- TiMn2Te6 (C2/m, #12): TM DOS near EF (about ±0.2 eV) 0.487 states/eV per atom, spin polarization near EF -32.75 %, maximum spin magnetic moment on a single atom 2.831 μ_B